Calculated properties

* In2PdNi in P4/mmm: hybrid DFT (HSE06) density of states within about 0.2 eV of the Fermi level 0.265 states/eV per atom, mean Fermi velocity 11.55 10⁵ m/s, shear modulus (Hill average) 42.83 GPa, Young's modulus (Hill average) 115.8 GPa, elastic constant C11 204.1 GPa, elastic constant C12 73.06 GPa
* VPt2Se4Te2 in C2/m: r2SCAN+SOC density of states within about 0.2 eV of the Fermi level 0.321 states/eV per atom, largest spin moment on one atom 1.801 μB, largest orbital moment on one atom, in size 0.044 μB